DFT results

compound	case	theory	theoretical band gap [eV]
BaCaSn	(001) surface slab, approximately 10 Å thick, with Mg on the outermost Ba sites	HISS	0.52